Simulation summary

Calculations on amorphous Be0.7La0.3O1.15 on GaN with r²SCAN with hybrid band edges (remark: a learned potential made the glass) yield a valence-band offset ΔE_v (barrier for holes) of 1.317 eV.
Calculations on the fcc Cu (100)/cubic MgSe2 (100) interface with r²SCAN+rVV10 (remark: this method failed a lab check: work of separation) yield a work of separation (WoS) of 1.50 J/m^2.